K2ZnZrSe3S in Pm | DFT-r2SCAN | magnetic moment: 0.00 μB/atom